First-principles data

[PET-MAD-S 1.6 (machine-learned potential)] rhombohedral ordered Mg0.2Cd0.2Hg0.6S (space group R3m), (10-10)-plane biaxial strain: -4.5%, cell clamped out of plane: strain energy E_s = 41.90 meV/atom, average in-plane stress (tensile positive) = -6.391 GPa
[PBEsol] rhombohedral Cl3InTl (space group R3), +0.75% (0001) biaxial strain: strain energy E_s = 0.190 meV/atom, average in-plane stress (tensile positive) = 0.133 GPa
[r2SCAN+rVV10] hexagonal HfTe2 (space group P6_3mc), +2% (0001) biaxial strain: strain energy E_s = 6.157 meV/atom, average in-plane stress (tensile positive) = 1.641 GPa
[r2SCAN] monoclinic Cd3GaIn2P3Se3 (space group Cm), (010)-plane biaxial strain: +1.6%, cell clamped out of plane: strain energy E_s = 5.928 meV/atom, average in-plane stress (tensile positive) = 2.198 GPa
[r2SCAN] Na2Pb2S3 (space group C2/m), +1.5% uniaxial strain along [001]: strain energy E_s = 0.585 meV/atom, σ (uniaxial, tension positive) = 0.440 GPa
[PBEsol] orthorhombic Al3As2Sb (space group Imm2), +4.5% (010) biaxial strain: strain energy E_s = 39.46 meV/atom, average in-plane stress (tensile positive) = 5.400 GPa
[PET-OMAD-S (machine-learned potential)] tetragonal ordered In0.8Ga0.2As0.8Sb0.2 (space group I-4m2), -0.75% (001) biaxial strain: strain energy E_s = 0.657 meV/atom, average in-plane stress (tensile positive) = -0.490 GPa
[PET-OMAD-S (machine-learned potential)] Si2S3O (space group C2), +3% biaxial strain in the (010) plane: strain energy E_s = 8.779 meV/atom, average in-plane stress (tensile positive) = 2.214 GPa
[vdW-DF3-opt2] pseudobrookite-type Al2O5Ti, -1% uniaxial deformation along [001]: strain energy E_s = 0.787 meV/atom, σ (uniaxial, tension positive) = -2.394 GPa
[OFR2] monoclinic ordered Mg0.5Zn0.25Cd0.25Te (space group Pm), +1.2% (001) biaxial strain: strain energy E_s = 1.303 meV/atom, average in-plane stress (tensile positive) = 0.758 GPa
[rigid-ion Morse (force field)] ilmenite-type ZnTiO3 (space group R-3), +1.5% uniaxial strain along [0001]: strain energy E_s = 1.778 meV/atom, σ (uniaxial, tension positive) = 3.647 GPa
[PBEsol] AlN (space group F-43m), -3% biaxial strain in the (001) plane: strain energy E_s = 17.79 meV/atom, average in-plane stress (tensile positive) = -9.395 GPa
[r2SCAN0+SOC] rhombohedral ordered GaP0.2As0.2Sb0.6 (space group R3m), (10-10)-plane biaxial strain: +1.6%, cell clamped out of plane: strain energy E_s = 6.791 meV/atom, average in-plane stress (tensile positive) = 2.573 GPa
[PET-MAD-S 1.6+D3(BJ) (machine-learned potential)] cubic F6GaY (space group Fm-3m), +1% (001) biaxial strain: strain energy E_s = 2.561 meV/atom, average in-plane stress (tensile positive) = 2.421 GPa
[bond-order (force field)] monoclinic ordered CdSe0.25Te0.75 (space group Pm), -1% (001) biaxial strain: strain energy E_s = 1.435 meV/atom, average in-plane stress (tensile positive) = -0.711 GPa
[SevenNet-0 (machine-learned potential)] hexagonal Al2GaGeLa2 (space group P-6m2), +1% (0001) biaxial strain: strain energy E_s = 1.648 meV/atom, average in-plane stress (tensile positive) = 1.059 GPa
[LDA] zinc blende MgTe, +1% uniaxial deformation along [001]: strain energy E_s = 0.241 meV/atom, σ (uniaxial, tension positive) = 0.238 GPa
[HSE12] orthorhombic C2CoLu (space group Amm2), +2.25% shear, axes [001] and [010]: strain energy E_s = 2.995 meV/atom, tangential stress = 3.764 GPa
[PET-OMAD-S (machine-learned potential)] monoclinic ordered InP0.4As0.4Sb0.2 (space group Cm), under uniaxial strain of +1.6% in the [100] direction, other dimensions fixed: strain energy E_s = 2.256 meV/atom, σ (uniaxial, tension positive) = 1.564 GPa
[GFN1-xTB (tight binding)] rock-salt AgCl (space group Fm-3m), -0.8% uniaxial strain along [111]: strain energy E_s = 0.027 meV/atom, σ (uniaxial, tension positive) = -0.062 GPa
[rigid-ion Morse (force field)] SrCa4O5 (space group C2/m), +1.6% biaxial strain in the (001) plane: strain energy E_s = 4.556 meV/atom, average in-plane stress (tensile positive) = 3.116 GPa
[MS-PBEl] cubic C3GeSi4 (space group P-43m), -3% (001) biaxial strain: strain energy E_s = 22.85 meV/atom, average in-plane stress (tensile positive) = -9.946 GPa
[PBEsol+D3] tetragonal BiOSe (space group I4/mmm), +2% uniaxial deformation along [001]: strain energy E_s = 2.580 meV/atom, σ (uniaxial, tension positive) = 2.024 GPa
[LDA] monoclinic Ba2PbSe4Sr (space group P2/m), +0.75% (001) biaxial strain: strain energy E_s = 0.739 meV/atom, average in-plane stress (tensile positive) = 0.496 GPa